## porous methylated silica glass (SiCOH) containing two CH3 groups per three Si (modeled by Si$_{27}$C$_{18}$O$_{45}$H$_{54}$), reaction Si-CH3 + CH3OH → Si-OCH3 + CH4 of one molecule with one Si-CH3 bond, one representative 1.83 Å Si–C bond, first shell of attacked Si: 3 O + 1 C, of leaving C: 3 H + 1 Si at 110°, 110° and 112° from the bond, values for the reacted structure
r²SCAN+rVV10 results
remark: the glass is a bond-switching model
Si–O distance (attacked atom to the molecule's O): 1.62 Å